{"compound": "InGaZnO₄ (amorphous, quench rate = 3 K/ps)", "system": "O atom (bonded to 2 In and 1 Ga at 1.90 to 2.13 Å), quenched structure 4, no defects", "method": "r2SCAN with semicore states", "remark": "such values missed their lab check; a learned potential made the glass", "¹⁷O quadrupolar coupling constant C_Q [MHz]": 5.68}